DFT results

* TaNiB2 (space group #62): HSE06 + SOC undoped thermopower S at room temperature with relaxation time inversely proportional to the DOS -7 μV/K, undoped thermopower S at 600 K with relaxation time inversely proportional to the DOS -13 μV/K, undoped thermopower S at 900 K with relaxation time inversely proportional to the DOS -12 μV/K
* GST (space group #8): HSE06 + SOC undoped thermopower S at room temperature with relaxation time inversely proportional to the DOS -53 μV/K, undoped thermopower S at 600 K with relaxation time inversely proportional to the DOS -52 μV/K, undoped thermopower S at 900 K with relaxation time inversely proportional to the DOS -52 μV/K
* ZrOsSi (space group #62): HSE06 + SOC undoped thermopower S at room temperature with relaxation time inversely proportional to the DOS 116 μV/K, undoped thermopower S at 600 K with relaxation time inversely proportional to the DOS 86 μV/K, undoped thermopower S at 900 K with relaxation time inversely proportional to the DOS 59 μV/K
* Sn2SeS (space group #31): HSE06 + SOC undoped thermopower S at 600 K with relaxation time inversely proportional to the DOS -659 μV/K, undoped thermopower S at 900 K with relaxation time inversely proportional to the DOS -413 μV/K